ScV2N (scandium vanadium nitride) (P4/nmm, No. 129) by r2SCAN → net magnetic moment 0.00 μB per atom
Nb5S2 (I4/mmm) by r²SCAN+D4 → net magnetic moment 0.00 μB per atom
CaPd2O5 (calcium palladium oxide) (P-1, No. 2) by r2SCAN → density 5.33 g/cm³, energy above competing phases 20 meV/atom, cohesive energy 4.29 eV/atom
Hf2CuC (hafnium copper carbide) (P63/mmc, No. 194) by r2SCAN → net magnetic moment 0.00 μB per atom